At the transition-state theory on r2SCAN+rVV10 level, the reaction HfCl4 → HfCl3* + Cl* at a full inhibitor layer of benzoic acid (bound by PhCOOH → C7H5O2* + ½ H2; 2.0 per nm²), less one molecule per cell, on W (110), bare (1.48 nm² slab cell, gas phase at 10 Pa) (remark: not checked against measurements; the product can fall back, so it assumes a further step that takes 1 s; with estimated vibrations) shows a log10(r_net / s⁻¹) per site at 150 °C, competing reactions neglected of -4.8, a log10(r_net / s⁻¹) per site at 250 °C, competing reactions neglected of -3.8 and a log10(r_net / s⁻¹) per site at 350 °C, competing reactions neglected of -3.1. At the transition-state theory on rev-vdW-DF2//r2SCAN+rVV10 level, the reaction HfCl4 → HfCl3* + Cl* at a full inhibitor layer of aniline (bound by aniline → C6H6N* + H*; 2.7 per nm²) on adsorbate-free amorphous Al2O3 (1.11 nm² slab cell, gas phase at 10 Pa) (remark: not checked against measurements; one patch of a glass that a learned potential made; other bonds change too; the product can fall back, so it assumes a further step that takes 1 s; with estimated vibrations) shows a log10(r_net / s⁻¹) per site at 150 °C, competing reactions neglected of -15.2, a log10(r_net / s⁻¹) per site at 250 °C, competing reactions neglected of -14.9 and a log10(r_net / s⁻¹) per site at 350 °C, competing reactions neglected of -14.7.